r²SCAN gives tetragonal AlO$_8$ScTaV (space group #82) (remark: doubtful: the cell and its end members may not have kept one structure) a ΔH$_{mix}$ relative to Sc$_2$TaVO$_8$ (I-4) and Al$_2$TaVO$_8$ (I-4) of 78.83 meV/atom.
PBE gives monoclinic GeN$_2$OSi (space group #8) a static ε$_r$ of 6.9.
r²SCAN predicts that substitutional As on the Te site (next to 3 W) in trigonal ordered W$_{0.5}$Mo$_{0.5}$S$_{1.5}$Te$_{0.5}$ (space group #156) (16.7% As doping) (remark: doubtful) has a net spin magnetization integrated over the cell of 0.377 μB and a largest local spin magnetic moment μ$_{spin}$ of 0.086 μB.
LDA gives the (010) surface plane of h-Al$_2$Ti (12.1 Å thick) a density of electronic states g(E) within roughly 0.2 eV on either side of the Fermi level of 0.461 states/eV per atom.
PBEsol gives the neutral Sn vacancy (site 2 of 2) in orthorhombic ordered Sn$_{0.75}$Ge$_{0.25}$O$_2$ (space group #65) (24 atoms per supercell, pure elements as reference) (remark: doubtful: it includes the strain energy of another functional's geometry) a defect formation enthalpy ΔH$_f$ of 11.92 eV.
HSE06@PBE gives a sheet of Ge2PBr a conduction band minimum below the vacuum level of 4.12 eV.
rigid-ion Morse (force field) predicts that Sn2SiGeO8 (space group I-4) has a maximum zone-centre vibrational frequency of the computational cell of 884.4 cm^-1 and a ΔH$_{mix}$ relative to SnGeO$_4$ (I41/a) and SnSiO$_4$ (I41/a) of 3.608 meV/atom.
PBEsol predicts that monoclinic ordered Sc$_{0.5}$In$_{0.5}$N (space group #8) has a calculated energy band gap of 0.88 eV.
PET-OMat-S (machine-learned potential) predicts that tetragonal HLaS (space group #129) has a single-crystal elastic constant C44 of 45.45 GPa, a polycrystalline Poisson's ratio ν (Hill average) of 0.260, a v$_L$ (polycrystal) of 5.011 km s⁻¹, a v$_t$ (polycrystal) of 2.856 km s⁻¹ and an elastic-constant Debye temperature T$_D$ of 360.6 K.
PBEsol gives the neutral S vacancy (site 2 of 4) in a sheet of Mo$_3$S$_4$Se$_2$ (supercell of 27 atoms) a conduction band minimum below the vacuum level of 4.63 eV.
r²SCAN+D3(BJ) gives the (11-20) surface of In2GaAs3 (space group P3m1) (4.3 Å film) a conduction band minimum below the vacuum level of 3.62 eV.
PBE predicts that Ce2Al2GeSi (space group Imm2) has an E$_f$ of -0.59 eV atom⁻¹.